Simulation summary

We ran HSE12s on SnRh7 in Fm-3m (remark: without LO-TO splitting) and found that its maximum zone-center phonon frequency (no LO-TO splitting) is 262 cm-1.
We ran r2SCAN+rVV10 on FeTa5 in P4/mmm ((100) biaxial strain, ε = +2.4%) and found that its DOS within ~0.2 eV of E_F is 0.880 states/eV per atom, its DOS spin polarization near E_F is 8.00 %, its max. atomic spin moment m_s is 1.723 Bohr magnetons, its ΔE vs. the undeformed cell is 15.42 meV atom⁻¹ and its average in-plane stress (tensile positive) is 5.790 GPa.
We ran DD-RSH-CAM on Cd3MnSe4 in P-42m and found that its max. atomic spin moment m_s is 4.594 Bohr magnetons.
We ran r2SCAN+D3(BJ) on yttrium sulfofluoride in Pnma ((001) in-plane biaxial strain of -3%, no out-of-plane cell relaxation) and found that its lowest optical phonon frequency at Γ (imaginary shown as negative) is 42.19 cm-1, its average ε_∞ is 4.320 and its static refractive index n(0) averaged over directions is 2.078.
We ran r2SCAN-L on ZrTa2Si3C6 in P3m1 and found that its formation energy is -0.04 eV atom⁻¹.
When Hf2CSi in Pmn21 is calculated with PET-OMat-S (machine-learned potential), the bulk modulus B_0 is 129 GPa.
We ran PBE0 on Zn2ScNO2 in Cmc21 and found that its computed lowest direct band-gap energy E_dir is 4.229 eV.
When Au2K3CsSb2 in Pm is calculated with r2SCAN+D4, the V/N is 35.6 Å³ per atom.
We ran r2SCAN+D3(BJ) on NbTaGa2Ba2O10 in P-1 and found that its computed band gap is 3.65 eV.
When GaInB2N4 in I-42m (at p = 1.5 GPa) is calculated with DFT (r2SCAN), the ΔV/V_0 is -0.611 %.
We ran WC on Mo5Si in Cmmm and found that its computed band gap is 0.00 eV.
When In4ZnN4S in R3m is calculated with DFT (PBEsol), the lowest optical phonon frequency at Γ (imaginary shown as negative) is 42.17 cm-1.